Calculated properties

[PET-OMAD-S (machine-learned potential)] Ge7SSe5Te (R3m): min. optical phonon freq. at Γ (imag. as negative) = 31.99 cm^-1
[BEEF-vdW] C18H10Cl2N2O4 (P21/c), at 6 GPa: min. optical phonon freq. at Γ (imag. as negative) = 52.28 cm^-1
[PET-OMat-S (machine-learned potential)] MgCdCu2O4 (Cmmm): min. optical phonon freq. at Γ (imag. as negative) = -291.6 cm^-1
[rVV10] C20H14F4O4 (P-1), at 1 GPa: min. optical phonon freq. at Γ (imag. as negative) = 40.11 cm^-1
[SevenNet-l3i5 (machine-learned potential)] Mo2Co5Ni (Amm2): min. optical phonon freq. at Γ (imag. as negative) = 79.32 cm^-1
[EAM (force field)] Zr3Ni (Pm-3n): min. optical phonon freq. at Γ (imag. as negative) = 29.95 cm^-1
[PBEsol] MgTiAg4 (Cmmm): min. optical phonon freq. at Γ (imag. as negative) = 18.11 cm^-1
[PBEsol] NbAg4 (I4/m): min. optical phonon freq. at Γ (imag. as negative) = 118.5 cm^-1
[SevenNet-l3i5 (machine-learned potential)] Cd2Be2SeTe3 (P3m1): min. optical phonon freq. at Γ (imag. as negative) = 26.91 cm^-1
[vdW-DF2] Si3CSe8 (C2): min. optical phonon freq. at Γ (imag. as negative) = 31.24 cm^-1
[MACE-MPA-0 (machine-learned potential)] Sr4CuAuAs2 (P4/mmm): min. optical phonon freq. at Γ (imag. as negative) = 51.68 cm^-1
[EAM (force field)] TaTiCo3Cu (R3m): min. optical phonon freq. at Γ (imag. as negative) = 59.76 cm^-1